Simulation summary

caesium lead bromide [R-3c, No. 167], point defect Ga(Pb), substituted fraction x = 1/6 / HSE06 (remark: doubtful) / theoretical largest Eg near the Fermi energy: 0.921 eV / net spin magnetic moment per cell: 0.500 Bohr magnetons / maximum spin magnetic moment on a single atom: 0.183 Bohr magnetons
TiNbNi2 [Imma, No. 74] / PBEsol / polycrystalline P-wave velocity: 5.981 km/s / transverse wave speed cT in a polycrystalline solid: 3.002 km/s / elastic Debye temperature θD: 420.2 K
Ti3Nb2Ru5 [P2/m, No. 10] / PET-OMAD-S (machine-learned potential) / Voigt–Reuss–Hill shear modulus: 77.14 GPa / Hill-averaged Young's modulus: 207.1 GPa / νH: 0.342 / polycrystalline P-wave velocity: 5.836 km/s / transverse wave speed cT in a polycrystalline solid: 2.857 km/s / elastic Debye temperature θD: 390.3 K
CdHgZn3Te5 [Cm] / PBEsol / hole conductivity effective mass (directional harmonic mean): 0.130 m0 / Voigt–Reuss–Hill shear modulus: 19.42 GPa / Hill-averaged Young's modulus: 51.12 GPa / νH: 0.316 / polycrystalline P-wave velocity: 3.390 km/s
Pb3SSe2 [C2/c, No. 15], (010) surface, 19.2 Å thick film / LDA (remark: doubtful: it includes the strain energy of another functional's geometry) / surface energy: 0.54 J m-2
LaAl2C2 [P-3m1, No. 164], neutral point defect Va(C), 30-atom supercell, referenced to the pure elements / PET-OMat-S (machine-learned potential) / energy of formation: 1.56 eV
RuZnCd5 [Immm, No. 71] / PBEsol (remark: doubtful: the cell and its end members may not have kept one structure) / formation energy referenced to the Fm-3m phases of RuZn6 and RuCd6: 35.49 meV/atom
YZr4Ru5 [P4/mmm, No. 123], (101) surface, 9.6 Å thick film / HISS / work function Φ: 3.35 eV
K2VCl3F [Immm, No. 71], point defect S(Cl) (next to 1 V), substituted fraction x = 1/15 / r2SCAN (remark: not the ground state) / substitution energy: 1.58 eV
CdZnSn2As4 [I-4, No. 82], neutral point defect Sn(As), 40-atom host supercell / LDA (remark: doubtful) / net spin magnetic moment per cell: 0.242 Bohr magnetons / maximum spin magnetic moment on a single atom: 0.058 Bohr magnetons
Ca5Pd4Ag [P4/mmm] / r²SCAN+SOC (remark: doubtful: it includes the strain energy of another functional's geometry) / enthalpy of formation: -0.59 eV atom⁻¹
Pb3Cd2S5 [C2/m] / r2SCAN / theoretical largest Eg near the Fermi energy: 1.238 eV / theoretical electronic gap between occupied and empty levels: 1.238 eV
TaVSi [P4/nmm, No. 129] / optB86b-vdW / electronic DOS in a window of about ±0.4 eV centered on the Fermi energy: 0.562 states/eV per atom
Ru2NiGeSi2 [P4/mmm, No. 123], (110) surface, 4.2 Å thick film / r2SCAN / electronic DOS in a window of about ±0.2 eV centered on the Fermi energy: 0.472 states/eV per atom
CdZn4S2Se3 [R3m, No. 160], (11-20) surface, 4.0 Å thick film / mBEEF / ionization potential (IP): 6.37 eV
VWAsP [Pmn21, No. 31], (010) surface, 11.4 Å thick film / PET-OMAD-S (machine-learned potential) / surface energy: 2.14 J m-2
SrRu2IrGa4 [R-3m, No. 166], neutral point defect Ru(Sr), 32-atom host supercell / r2SCAN / average outward displacement of the defect's nearest neighbors: -0.082 Å / max. displacement of host atoms: 0.104 Å
strontium metaniobate [C2/m, No. 12], point defect Cl(O) (site 1 of 3), substituted fraction x = 1/18 / PBEsol (remark: doubtful: two programs disagree under PBEsol) / maximum spin magnetic moment on a single atom: 0.574 Bohr magnetons
Pb3SSeTe [C2/m, No. 12], (100) surface, 13.0 Å thick film / r²SCAN+rVV10 / E_vac − E_CBM: 3.68 eV
RhCo4Al5 [P4/mmm], (101) surface, 11.2 Å film / r²SCAN+rVV10 (remark: doubtful: it includes the strain energy of another functional's geometry) / surface energy: 2.80 J m-2
Zr2Ti2C3 [C2/m, No. 12], (001) surface, 15.8 Å thick film / r2SCAN / work function Φ: 3.38 eV
In5Al2N3As4 [R3m, No. 160], point defect P(As) (site 4 of 4), doped with 8.33% phosphorus / PBEsol / electronic DOS in a window of about ±0.4 eV centered on the Fermi energy: 0.085 states/eV per atom
LaOAt [P4/nmm, No. 129], 2D slab, 1 monolayer / HSE06+D3 / ionization potential (IP): 6.56 eV
AuAgCuIn [P3m1, No. 156], (11-20) surface, 7.5 Å thick film / r2SCAN / ⟨dNN⟩: 2.643 Å / z_max − z_min of the slab's atomic positions: 6.730 Å / minimum interatomic distance: 2.491 Å
MgPt2Ga [Fmmm, No. 69] / PBEsol / V/N: 14.8 Å³/atom
Pt2Ni5 [C2/m, No. 12], (001) surface, 5.7 Å thick film / HSE06 / theoretical band gap Eg: 0.00 eV
CoPtNiCuAl4 [I4mm] / GAM (remark: doubtful: it includes the strain energy of another functional's geometry) / enthalpy of formation: -0.54 eV atom⁻¹
pyrite cobalt disulphide, neutral point defect Va(Co), 24-site supercell, μ_Co at the Co-rich limit / LDA (remark: doubtful: it includes the strain energy of another functional's geometry) / energy of formation: 1.34 eV
HfAuAg [I4mm, No. 107], neutral point defect Va(Hf), 27-atom supercell, referenced to the pure elements / rev-vdW-DF2 (remark: doubtful: it includes the strain energy of another functional's geometry) / energy of formation: 1.15 eV
CrAu5 [Cmmm, No. 65], neutral point defect O(i), 24-site supercell, μ_Au at the Au-rich limit / BEEF-vdW (remark: doubtful: it includes the strain energy of another functional's geometry) / energy of formation: 1.75 eV
rhombohedral ScCuO2, (11-20) surface, 9.6 Å thick film / r²SCAN+D3(BJ)-ATM / E_vac − E_CBM: 1.68 eV
RbKAuP [Ama2, No. 40], point defect Si(P), substituted fraction x = 1/8 / HSE06 / theoretical largest Eg near the Fermi energy: 0.875 eV / theoretical electronic gap between occupied and empty levels: 0.875 eV / net spin magnetic moment per cell: 1 Bohr magnetons / maximum spin magnetic moment on a single atom: 0.159 Bohr magnetons